First-principles data

formula  space group  functional  result
In3 Pt2 Sc1 Ti2  Amm2, no. 38  r²SCAN  states at the Fermi level per eV per atom of its element (Sc 3d) 0.36; states at the Fermi level per eV per atom of its element (Ti 3d) 1.05; states at the Fermi level per eV per atom of its element (Pt 5d) 0.24; states at the Fermi level per eV per atom of its element (In 5s) 0.036; states at the Fermi level per eV per atom of its element (In 5p) 0.15
Cl6 Na2 Rb1 Tl3  C2/m, no. 12  r²SCAN+rVV10 shifted to the HSE06 gap  refractive index at long wavelengths 1.85; electronic permittivity 3.44; refractive index at 589 nm 1.90; birefringence at long wavelengths 0.027; birefringence at 589 nm 0.030; Abbe number 24
Ir2 Mg3 Y3 Zn1  P-62m, no. 189  r²SCAN  plasma frequency 3.46 eV; rms Fermi velocity 4.15 ×10⁵ m/s; resistivity times mean free path 19.7 ×10⁻¹⁶ Ω m²; lowest plasma frequency 2.66 eV; highest plasma frequency 4.66 eV; resistivity times mean free path along best axis 11.1 ×10⁻¹⁶ Ω m²
HP-caesium pentaborate  -  r²SCAN  electrons per atom (filled shells, Cs 5p) 5.9; band centre from the valence band top (filled shells, Cs 5p) -5.77 eV; electrons per atom (filled shells, B 2p) 1.1; band centre from the valence band top (filled shells, B 2p) -5.17 eV; electrons per atom (filled shells, O 2p) 4.9; band centre from the valence band top (filled shells, O 2p) -3.08 eV